Computed values

* Pd2Si (P-62m), dissolved Ti, rich limits set by the pure elements or spontaneous vacancies, ignoring other compounds: RPBE on r2SCAN geometries (remark: not checked against measurements) equilibrium activation energy for diffusion by the interstitial mechanism, relative to its most stable site (Pd-rich limit) 3.69 eV, equilibrium activation energy for diffusion by the interstitial mechanism, relative to its most stable site (Si-rich limit) 3.13 eV
* NbSi₂ (niobium disilicide) (P6₂22), Mo in solid solution, chemical potentials bounded by the elemental phases or spontaneous vacancy formation, competing compounds not considered: RPBE on r2SCAN geometries (remark: not checked against measurements) equilibrium activation energy for diffusion by the interstitial mechanism, relative to its most stable site (Nb-rich limit) 4.87 eV, equilibrium activation energy for diffusion by the interstitial mechanism, relative to its most stable site (Si-rich limit) 6.45 eV
* Nb (niobium) (Im3̄m), Zn in solid solution: r²SCAN (remark: this method missed its lab check) equilibrium activation enthalpy of interstitial diffusion, with its most stable site as the zero of energy 2.96 eV
* VN (P-6m2), dissolved Fe, rich limits set by the pure elements or spontaneous vacancies, ignoring other compounds: PBEsol on r2SCAN geometries (remark: not checked against measurements) equilibrium activation energy for diffusion by the interstitial mechanism, relative to its most stable site (V-rich limit) 6.93 eV, equilibrium activation energy for diffusion by the interstitial mechanism, relative to its most stable site (N-rich limit) 9.69 eV
* TiN (titanium nitride) (Fm3̄m), Be in solid solution, chemical potentials bounded by the elemental phases or spontaneous vacancy formation, competing compounds not considered: optB86b-vdW on r2SCAN geometries (remark: not checked against measurements) equilibrium activation energy for diffusion by the interstitial mechanism, relative to its most stable site (Ti-rich limit) 3.93 eV, equilibrium activation energy for diffusion by the interstitial mechanism, relative to its most stable site (N-rich limit) 6.45 eV
* IrSi (iridium monosilicide) (Pnma), Fe in solid solution, chemical potentials bounded by the elemental phases or spontaneous vacancy formation, competing compounds not considered: r²SCAN (remark: not checked against measurements) equilibrium activation energy for diffusion by the interstitial mechanism, relative to its most stable site (Ir-rich limit) 2.48 eV, equilibrium activation energy for diffusion by the interstitial mechanism, relative to its most stable site (Si-rich limit) 3.94 eV
* Ti₅Si₃ (pentatitanium trisilicide) (P6₃/mcm), Ga in solid solution, chemical potentials bounded by the elemental phases or spontaneous vacancy formation, competing compounds not considered: RPBE on r2SCAN geometries (remark: not checked against measurements) equilibrium activation energy for diffusion by the interstitial mechanism, relative to its most stable site (Ti-rich limit) 3.60 eV, equilibrium activation energy for diffusion by the interstitial mechanism, relative to its most stable site (Si-rich limit) 1.98 eV
* N₃Nb₄ (I4/mmm), Sn in solid solution, chemical potentials bounded by the elemental phases or spontaneous vacancy formation, competing compounds not considered: RPBE on r2SCAN geometries (remark: not checked against measurements) equilibrium activation energy for diffusion by the interstitial mechanism, relative to its most stable site (Nb-rich limit) 5.82 eV, equilibrium activation energy for diffusion by the interstitial mechanism, relative to its most stable site (N-rich limit) 7.19 eV
* Ti₂N (dititanium nitride) (P4₂/mnm), Sb in solid solution, chemical potentials bounded by the elemental phases or spontaneous vacancy formation, competing compounds not considered: RPBE on r2SCAN geometries (remark: not checked against measurements) equilibrium activation energy for diffusion by the interstitial mechanism, relative to its most stable site (Ti-rich limit) 2.19 eV, equilibrium activation energy for diffusion by the interstitial mechanism, relative to its most stable site (N-rich limit) 3.97 eV